Simulation summary

When the (010) surface of Ni2CuAl4 (Amm2) (5.5 Å film) is calculated with hybrid DFT (HSE06) (remark: doubtful: the cells may differ in a second way, such as a distortion that only some of them made, so their differences needn't come from the stated change), the work function φ is 4.13 eV.
We ran optPBE-vdW on a film with its surfaces parallel to the (101) planes of Fe₈N (thickness of about 8 Å, with substitution of the outermost Fe by Al) and found that its work function φ is 4.77 eV.
When Al₆Ag₅ (100) (C2/m) (9.3 Å thick) is calculated with DFT (PBEsol), the work function φ is 4.22 eV.
We ran hybrid DFT (HSE06) on a film with its surfaces parallel to the (001) planes of Cu₂Au₃ (thickness ≈ 13 Å, indexed as {111} in the underlying tetragonal cell, Zn substituted for the outermost Au) and found that its work function φ is 4.50 eV.
We ran DFT (LDA) on the (10-10) surface of Mg4AuZn3 (R-3m) (4.0 Å film) and found that its work function φ is 3.75 eV.
When a freestanding sheet of TaHfSe₂Te₂ (Cm) (N = 3 layers) is calculated with r2SCAN+D3(BJ) (remark: doubtful), the work function φ is 4.51 eV.
When AlMnSi (100) (P4/nmm) (9.5 Å thick) is calculated with hybrid DFT (HSE06) (remark: doubtful), the work function φ is 4.59 eV.
We ran N12 on Rh₄Ir₅ (010) (Immm) (8.1 Å thick) and found that its work function φ is 4.48 eV.
When the (101) surface of Ag4Cu (I4/m) (10.0 Å film) is calculated with DFT (r2SCAN), the work function φ is 3.98 eV.
When PbCoRuO₆ (11-20) (P312) (7.6 Å thick) is calculated with DFT (PBEsol) (remark: doubtful), the work function φ is 6.02 eV.
We ran MS-PBEl on NbHf₂TiO₈ (100) (Cmmm) (10.1 Å thick) and found that its work function φ is 4.77 eV.
We ran rev-vdW-DF2 on AlTaSi (0001) (P3₂12) (11.2 Å thick) and found that its work function φ is 4.18 eV.